Simulation summary

amorphous Si3N4 with 4.3 NH2 and 4.3 NH per nm², carrying the product of N-H* + Ru(cymene)(chd) → N-Ru(cymene)(chd·H)*, reaction Ru(cymene)(chd·H)* + H2 → RuH(cymene)(chd·H)* + H* (with that H on an atom that held the fragment), 1.16 nm² supercell, gas pressure 10 Pa / transition-state theory on rev-vdW-DF2//r2SCAN+rVV10 (remark: not checked against measurements; a lower path may exist; its edge-sharing tetrahedra may be unusually reactive; one patch of a glass that a learned potential made; the product can fall back, so it assumes a further step that takes 1 s; the reference surface relaxed to a lower form; the slab has a lower form; the surface rearranged as it relaxed; with estimated vibrations) / log10 of the net rate per site in s⁻¹, ignoring competing reactions (150 °C) -15.3 / log10 of the net rate per site in s⁻¹, ignoring competing reactions (250 °C) -14.6 / log10 of the net rate per site in s⁻¹, ignoring competing reactions (350 °C) -14.1 / log10 of the net rate per site in s⁻¹, ignoring competing reactions (450 °C) -13.7
bare W(110) slab, reaction Hf(MeCp)2Me2 → C14H19Hf* + H* (by C-H scission; Hf(MeCp)2Me2 = dimethylbis(methylcyclopentadienyl)hafnium) at a full inhibitor layer of bis(dimethylamino)dimethylsilane (bound by SiMe2(NMe2)2 → SiC4H12N* + C2H6N*; 1.3 per nm²), less one molecule per cell,, 1.48 nm² supercell / r2SCAN+rVV10 / reacting C-H distance at the transition state 1.52 Å / reacting H-W distance at the transition state 3.12 Å / reacting C-W distance at the transition state 2.43 Å
O-terminated TiN(111) with 1 ML O on the sites of the next N layer and H on 1/3 of the O atoms, reaction O-[C6H11]* + HfCl4 → O-HfCl3* + [C6H11]Cl at a full inhibitor layer of 3-hexyne (bound by hexyne + H* → C6H11*; 3.1 per nm²), 1.62 nm² supercell, gas pressure 10 Pa / transition-state theory on optB88-vdW//r2SCAN+rVV10 (remark: not checked against measurements; from a constrained structure, not a true saddle; the final products' energy is unknown; with estimated vibrations) / log10 of the net rate per site in s⁻¹, ignoring competing reactions (150 °C) -48.6 / log10 of the net rate per site in s⁻¹, ignoring competing reactions (250 °C) -39.6 / log10 of the net rate per site in s⁻¹, ignoring competing reactions (350 °C) -33.5
amorphous HfO2 with 6.7 OH/nm², reaction [C3H7O]* + Hf(NMe2)4 → NMe2* + [C3H7O]Hf(NMe2)3 (Hf(NMe2)4 = tetrakis(dimethylamido)hafnium) at a full inhibitor layer of isopropanol (bound by iPrOH + OH* → C3H7O* + H2O; 5.0 per nm²), less one molecule per cell,, 1.19 nm² supercell / r2SCAN+rVV10 (remark: not checked against measurements; one patch of a glass that a learned potential made) / reaction energy (from the separated reactants to the adsorbed products) -0.17 eV / reaction energy (from the separated reactants to the separated products) 0.50 eV